Task: estimate the MGGAC result for N4TiV2Zr (space group R3m, #160) (remark: doubtful: the cells may be in different spin or electronic states, so their differences needn't come from the stated change).
Answer: N(E) within ~0.4 eV of EF 0.575 states/eV per atom

Task: estimate the r2SCAN result for a neutral Ag-on-Ge antisite in Ag2GeTe3 (space group Cm) (30-atom cell).
Answer: N(E) within ~0.4 eV of EF 0.364 states/eV per atom

Q: What does PBEsol give for a neutral vacant vanadium site (Va_V) (10-fold site) in Si8TiV2Zr (space group P1, #1) (36-atom cell)?
A: The N(E) within ~0.4 eV of EF is 0.416 states/eV per atom.

Q: What does r2SCAN give for a Mg dopant on a Sc site (MgSc) in AlNb2Sc (space group P4/mmm, #123) (1 in 8)?
A: The N(E) within ~0.4 eV of EF is 0.791 states/eV per atom.

Task: estimate the r²SCAN+rVV10 result for a Na dopant on a Ca site (NaCa) (8-fold site) in Ca3Ir2Si4 (space group C2/m, #12) (1 in 9).
Answer: N(E) within ~0.4 eV of EF 0.372 states/eV per atom

Task: estimate the PBEsol result for the neutral Si self-interstitial (Si_i) in AgLa2Si (space group P2_1/m, #11) (32-atom cell).
Answer: N(E) within ~0.4 eV of EF 0.914 states/eV per atom

Task: estimate the r²SCAN+D3(BJ)-ATM result for a neutral Mg-on-Y antisite in Mg3Y3AgCuZn (space group P-6) (27-atom cell).
Answer: N(E) within ~0.4 eV of EF 0.723 states/eV per atom

Task: estimate the r²SCAN+D3(BJ) result for a neutral O interstitial (O_i) in Au8Cu (space group I4/mmm, #139) (27-atom cell).
Answer: N(E) within ~0.4 eV of EF 0.254 states/eV per atom

Q: What does PBEsol give for a Pb dopant on a Sb site (PbSb) in NaCl-type cerium antimonide (1 in 16)?
A: The N(E) within ~0.4 eV of EF is 4.501 states/eV per atom, the spin polarization near the Fermi level is 64.37 % and the maximum local spin moment is 0.710 μ_B.

Task: estimate the mBEEF result for TiTa2Mo3 (space group P4/mmm).
Answer: N(E) within ~0.4 eV of EF 1.090 states/eV per atom

Q: What does r²SCAN+SOC give for a Hf dopant on a Ti site (HfTi) (14-fold site) in Sn7Ti10 (space group P-31m, #162) (1 in 20)?
A: The N(E) within ~0.4 eV of EF is 0.809 states/eV per atom.

Q: What does r²SCAN+rVV10 give for VZn8 (space group I4/mmm)?
A: The N(E) within ~0.4 eV of EF is 0.385 states/eV per atom, the spin polarization near the Fermi level is 17.09 % and the maximum local spin moment is 1.852 μ_B.

Q: What does HSE06 give for a Cu dopant on a Ru site (CuRu) in AlRu2Si (space group P4/mmm, #123) (1 in 16)?
A: The N(E) within ~0.4 eV of EF is 0.177 states/eV per atom.

Q: What does HISS give for RuSnPb7 (space group P-6)?
A: The N(E) within ~0.4 eV of EF is 0.381 states/eV per atom.

Task: estimate the MS-B86bl result for a Sc dopant on a Zr site (ScZr) (site 1 of 2) in C2SSbZr4 (space group P-6m2, #187) (1 in 16).
Answer: N(E) within ~0.4 eV of EF 0.379 states/eV per atom

Task: estimate the HSE06 result for Y2Ir3AuSi4 (space group C222).
Answer: N(E) within ~0.4 eV of EF 0.408 states/eV per atom

Q: What does PBEsol give for a Zr dopant on a Ca site (ZrCa) (next to 8 In, 3 Pt and 2 Sn) in Ca2In3Pt2Sn (space group Cm, #8) (1 in 8)?
A: The N(E) within ~0.4 eV of EF is 0.376 states/eV per atom.

Q: What does MS2 give for A15 V3Ge (space group Pm-3n)?
A: The N(E) within ~0.4 eV of EF is 1.211 states/eV per atom.

Q: What does optB88-vdW give for a neutral vacant N site (VN) in CNNbTa (space group P6_3mc, #186) (32-atom cell)?
A: The N(E) within ~0.4 eV of EF is 0.317 states/eV per atom.

Task: estimate the r²SCAN+SOC result for neutral Pt on the Y site (PtY) in P2Pt2SrY (space group P-3m1, #164) (24-atom cell).
Answer: N(E) within ~0.4 eV of EF 0.377 states/eV per atom

Q: What does PBEsol give for Li substituting for Si in Ru2Si (space group Pnma) (1 in 8)?
A: The N(E) within ~0.4 eV of EF is 0.875 states/eV per atom.

Q: What does r²SCAN+D3(BJ) give for NbPtSn2Te8 (space group P2/m, #10)?
A: The N(E) within ~0.4 eV of EF is 0.510 states/eV per atom.

Q: What does r2SCAN give for a neutral vacant Ca site (VCa) in CaNi4Sn2Sr (space group P-6m2, #187) (32-atom cell)?
A: The N(E) within ~0.4 eV of EF is 0.648 states/eV per atom.

Q: What does PBEsol give for Hf4NbN4 (space group I4/m)?
A: The N(E) within ~0.4 eV of EF is 0.333 states/eV per atom.

Task: estimate the LDA result for BCCa2Ru2 (space group P4mm, #99).
Answer: N(E) within ~0.4 eV of EF 0.654 states/eV per atom

Q: What does N12 give for a Mg dopant on an Ag site (MgAg) (next to 10 Ag and 2 Sn) in Ag5Sn (space group R32, #155) (1 in 20)?
A: The N(E) within ~0.4 eV of EF is 0.271 states/eV per atom.

Q: What does HSE06 give for IrNdSi3 (space group I4mm, #107)?
A: The N(E) within ~0.4 eV of EF is 0.234 states/eV per atom, the spin polarization near the Fermi level is 0.82 % and the maximum local spin moment is 3.026 μ_B.

Q: What does PBEsol give for CoRh2Ti2Zr (space group I4mm, #107)?
A: The N(E) within ~0.4 eV of EF is 0.899 states/eV per atom, the spin polarization near the Fermi level is 2.01 % and the excess enthalpy over a mechanical mixture of P4/mmm Ti2ZrCo3 and P4/mmm Ti2ZrRh3 is 10.96 meV per atom.

Q: What does AM05 give for a W dopant on a Pd site (WPd) in AlPd (space group P2_13, #198) (1 in 16)?
A: The N(E) within ~0.4 eV of EF is 0.348 states/eV per atom.

Task: estimate the AM05 result for a neutral Li interstitial (Li_i) in AsPSc2 (space group R-3m, #166) (28-atom cell).
Answer: N(E) within ~0.4 eV of EF 0.165 states/eV per atom

Task: estimate the optPBE-vdW result for Ba2Ir3O9 (space group I23, #197).
Answer: N(E) within ~0.4 eV of EF 0.555 states/eV per atom

Task: estimate the r²SCAN+SOC result for Na substituting for In (site 2 of 3) in Pt3In2 (space group P63/mmc) (1 in 16).
Answer: N(E) within ~0.4 eV of EF 0.338 states/eV per atom